Computed values

Q: What does r2SCAN + defect scattering theory give for cobalt at a substitutional site (Co_Ta) in cubic Ta (Im-3m, cubic) (remark: it's magnetic in only some functionals)?
A: The Δρ0/c in the dilute limit is 3.46 μΩ cm per at.%.

Task: estimate the r2SCAN+rVV10 result for a Cl atom (bonded to B; one of 3 alike) of intact adsorbed BCl3 on α-cristobalite SiO2(101) with 2.4 OSiMe3 and 2.4 OH per nm² (coverage 0.61 per nm²) (remark: one of several forms of this termination; at best metastable, as a reacted form is lower).
Answer: length of the Cl–B bond 1.83 Å and height z (z = 0 at the top heavy atom of the adsorbate-free surface) -1.4 Å

Q: What does RPBE give for the BCC Mo asymmetric tilt GB (Σ3, GB planes (77-2)/(1 1 10), tilt axis [1-10]) (remark: the same calculation in r2SCAN missed its lab check)?
A: The γGB is 1.376 J/m².

Task: estimate the r2SCAN+rVV10//rev-vdW-DF2 result for the reaction Mo(N(CH3)2)* + H* → Mo* + HN(CH3)2* on Si-terminated hexagonal MoSi2(10-11) (remark: this method puts whole depositions too far uphill).
Answer: ΔE_rxn (species adsorbed separately) 0.97 eV

Q: What does harmonic transition-state theory on optB88-vdW//rev-vdW-DF2 give for bond scission in adsorbed SiClF yielding SiCl* + F* on the Si/Ti-terminated (131) plane of the C54 polymorph of TiSi2 (Miller indices for a < b < c) (remark: the same calculation in rev-vdW-DF2 missed its lab check on barriers)?
A: The log10 of the rate constant of the forward reaction in s⁻¹ at 200 °C is 11.3, the log10 of the rate constant of the forward reaction in s⁻¹ at 300 °C is 11.6, the log10 of the rate constant of the forward reaction in s⁻¹ at 400 °C is 11.8 and the log10 of the reverse rate constant in s⁻¹ at 300 °C, per site at unit coverages is 8.1.

Q: What does r2SCAN+rVV10 give for the reaction Ga* + 3 F* + 3 Al(CH3)3(g) → Ga vacancy + Ga(CH3)3(g) + 3 AlF(CH3)2(g) at a top Ga atom (originally bonded to 5 F) on GaF3(01-12) at its fivefold site (2.01 nm² cell) (remark: this method missed its lab check on which materials etch)?
A: The overall reaction energy per atom removed is 1.28 eV.

Task: estimate the r2SCAN+rVV10 result for BuNH2 adsorbed on bare RuO2(110) (coverage 0.85 per nm², intact) (remark: the slab's magnetism is unchecked; the slab's magnetism is probably much exaggerated).
Answer: total Bader charge summed over the adsorbate atoms, net of nuclear charge 0.28 e, work function shift upon adsorption -1.07 eV and absolute Hirshfeld spin moment of the adsorbate 0.00 Bohr magnetons

Q: What does r2SCAN+rVV10//rev-vdW-DF2 give for the dissociation step *TiH(NH) → *TiH + *NH on the (100) facet of TiN terminated by both N and Ti (remark: the same calculation in rev-vdW-DF2 missed its lab check)?
A: The Ea from the adsorbed reactant is 2.46 eV.

Task: estimate the DFT-r2SCAN result for a Zn atom (bonded to 4 O; 3.58 Å from the defect) at an O vacancy holding one H (charge +1; as H on metal; the missing O was bonded to 2 In and 1 Ga; nearest metals Ga at 2.0 Å, In at 2.1 Å, In at 2.7 Å, Ga at 3.0 Å and Zn at 3.3 Å) in underdense amorphous InGaZnO4 of density 5.53 g/cm³ (remark: such values missed their lab check; a learned potential made the glass).
Answer: ⁶⁷Zn NQCC (C_Q) -25.8 MHz and asymmetry ηQ of the quadrupole coupling tensor 0.39

Q: What does r2SCAN-D4//PBE0-D3(BJ) give for the gas-phase reaction MoF3Cl2 → MoF2Cl2 + F?
A: The BDE_298 is 389.0 kJ/mol.

Q: What does HSE06+rVV10 on r2SCAN+rVV10 geometries give for one V atom on free-standing monolayer 1H-MoSe2 with one Se vacancy in the upper face (where it lands from above, in a periodic sheet of 80 atoms)?
A: The absolute HOMO level on the vacuum scale, atom side is -5.47 eV and the E_LUMO vs. vacuum level on the side with the atom is -3.80 eV.

Task: estimate the rev-vdW-DF2 on r2SCAN+rVV10 geometries result for the reaction Si-N + CH3OH → Si-OCH3 + H-N of one molecule with one Si-N bond in hydrogenated amorphous silicon nitride (a-SiN:H, 20 at.% H, Si44N62H26 supercell) (at one 1.79 Å bond picked for a low transition state, with the attacked Si bonded to 1 H and 3 N, and the leaving N to 1 H and 2 Si at angles of 119° and 126° to the bond) (remark: barely checked against measurements; the glass is a bond-switching model; probably about 0.2 eV too low, to judge by coupled cluster on molecules; includes a lasting rearrangement of the glass).
Answer: transition-state energy relative to the gas-phase molecule and pristine glass 0.31 eV